- CaNbO3(OH) (P21): r2SCAN highest piezoelectric coupling k² for thickness-longitudinal vibration 19.2 %, maximum longitudinal piezoelectric strain coefficient 34.0 pC/N, highest longitudinal piezoelectric stress constant 3.44 C/m², maximum effective transverse piezoelectric coefficient e31,f 3.98 C/m², piezoelectric voltage coefficient g_33 along the direction of its maximum 78.8 mV m/N, max. harvester FoM e31,f²/ε 46.1 GPa